1. bare θ-TaN(0001), ending in Ta, surface Ta atom (bonded to 3 N, and to Cl of the adsorbate; level with the adsorbate-free surface's top heavy atom; one of 5 alike) beside reacted HfCl4 (split into Cl2Hf (on Ta) and 2 × Cl (on Ta)), adsorption density 1.12 nm⁻²: r2SCAN+rVV10 (remark: the surface is metastable, as it has a lower form; other products may be lower) shortest bond length Ta-N 2.22 Å, longest bond length Ta-N 2.27 Å, bond length Ta-Cl (to the adsorbate) 2.49 Å
2. amorphous Ta2O5 with 4.7 OH per nm², Ta atom (in C6H18N3Ta; bonded to 3 N, and to 2 O of the surface) of the adsorbed product of the step O-H* + O-Ta(NMe2)4* → (O)2Ta(NMe2)3* + HNMe2 (earlier: Ta(NMe2)5 binds at O-H and loses NMe2 as HNMe2), coverage 0.79 per nm²: r2SCAN+rVV10 (remark: one small patch, and a learned potential made the glass; the surface is metastable, as it has a lower form; the product may have lower forms) shortest bond length Ta-N 1.94 Å, longest bond length Ta-N 1.97 Å, shortest bond length Ta-O (to the surface) 1.94 Å, longest bond length Ta-O (to the surface) 2.25 Å, height above the adsorbate-free surface's top heavy atom 0.0 Å
3. a-InGaZnO4 (6.9 OH/nm²), Ta atom (in C12H29N3Ta; bonded to 3 N, and to 2 O of the surface) of the adsorbed product of the step O-H* + Ta(NtBu)(NEt2)3 → O-Ta(NtBu)(NEt2)2* + HNEt2, adsorption density 0.86 nm⁻²: r2SCAN+rVV10 (remark: one small patch, and a learned potential made the glass; the surface is metastable, as it has a lower form; the product may have lower forms) shortest bond length Ta-N 1.77 Å, longest bond length Ta-N 2.28 Å, shortest bond length Ta-O (to the surface) 2.02 Å, longest bond length Ta-O (to the surface) 2.08 Å, height above the adsorbate-free surface's top heavy atom 1.0 Å